Simulation summary

Formula	System	Theory	Remark	Result
amorphous Ga-Zn oxide (Ga:Zn = 1:5)	Zn atom (bonded to 4 O; 3.70 Å from the defect) at an O vacancy (charge 0; the missing O was bonded to 1 Ga and 2 Zn; nearest metals Ga at 1.5 Å, Zn at 1.5 Å, Zn at 1.8 Å, Ga at 3.1 Å and Zn at 3.2 Å)	DFT (r2SCAN)	such values missed their lab check; a learned potential made the glass	quadrupole coupling C_Q of ⁶⁷Zn 31.5 MHz; field-gradient asymmetry η 0.28
a-GaZnO (Ga:Zn = 1:2)	Zn atom (bonded to 5 O at 1.96 to 2.19 Å), sample 3, generated by quenching, no defect introduced	LAK on r2SCAN geometries	such values missed their lab check; a learned potential made the glass	quadrupole coupling C_Q of ⁶⁷Zn 12.3 MHz
a-InZnO (In:Zn = 1:3)	Zn atom (bonded to 4 O; 3.53 Å from the defect) at interstitial H (charge +1; as a hydroxyl; nearest metals Zn at 2.3 Å, Zn at 2.4 Å, In at 2.7 Å, Zn at 2.9 Å and Zn at 3.2 Å)	LAK on r2SCAN geometries	such values missed their lab check; a learned potential made the glass; includes a lasting rearrangement of the glass	quadrupole coupling C_Q of ⁶⁷Zn 19.0 MHz